V₂WCr₃ [Cmmm] was studied in DFT (r2SCAN), where its permittivity at 633 nm (ε1) equals 18 and its permittivity at 633 nm (ε2) equals 31.

epsilon-Au₃In was studied in DFT (r2SCAN), where its permittivity at 633 nm (ε1) equals -8.1 and its permittivity at 633 nm (ε2) equals 10.

SrRhGa6 [P4/mmm] was studied in DFT (r2SCAN), where its permittivity at 633 nm (ε1) equals -9.2 and its permittivity at 633 nm (ε2) equals 20.

Within r²SCAN+rVV10, AgBi [P21/m] is found to have a permittivity at 633 nm (ε1) of -13 and a permittivity at 633 nm (ε2) of 20.

Within DFT (r2SCAN), Na₂Sr₂Tl [I4/mmm] is found to have a permittivity at 633 nm (ε1) of -7.8 and a permittivity at 633 nm (ε2) of 5.0.

Y₄HfPd₁₅ [P4/mmm] was studied in DFT (r2SCAN), where its permittivity at 633 nm (ε1) equals 22 and its permittivity at 633 nm (ε2) equals 19.

Ta₂Mn₃Al [P6₃/mmc] was studied in DFT (r2SCAN), where its permittivity at 633 nm (ε1) equals 1.6 and its permittivity at 633 nm (ε2) equals 29.

NbS [Pnma] was studied in DFT (r2SCAN), where its permittivity at 633 nm (ε1) equals 4.4 and its permittivity at 633 nm (ε2) equals 22.

Within DFT (r2SCAN), Sc₂CAs [P6₃/mmc] is found to have a permittivity at 633 nm (ε1) of 3.4 and a permittivity at 633 nm (ε2) of 11.

TiNb₂V [P4/mmm] was studied in DFT (r2SCAN), where its permittivity at 633 nm (ε1) equals 0.79 and its permittivity at 633 nm (ε2) equals 18.

Within DFT (r2SCAN), CaInGa₄ [P6/mmm] is found to have a permittivity at 633 nm (ε1) of -28 and a permittivity at 633 nm (ε2) of 31.

La₂CoAgC [P4/mmm] was studied in DFT (r2SCAN), where its permittivity at 633 nm (ε1) equals 0.08 and its permittivity at 633 nm (ε2) equals 17.